First-principles data

Q: What does r2SCAN+rVV10 give for F-43m InAs(110) on P-4m2 InGaSb2(100) [zincblende (110)]?
A: The W_sep is 1.27 J/m², the distance between the closest film and substrate atoms is 2.48 Å and the interface dipole is 0.03 eV.